Task: estimate the r2SCAN+rVV10 result for the ligand transfer F* + CF3COOH → CF3COO* + HF, which hands CF3COO to a top Si atom (originally bonded to 3 O and 1 F) on α-cristobalite SiO2(101) with 4.9 F per nm² (1.63 nm² cell).
Answer: O-Si distance at the transition state (a bond that the reaction forms) 1.75 Å, H-F distance at the transition state (a bond that the reaction forms) 1.10 Å, H-O distance at the transition state (a bond that the reaction breaks) 1.24 Å, F-Si distance at the transition state (a bond that the reaction breaks) 2.04 Å and lower bound on the transition state's imaginary frequency 144 cm-1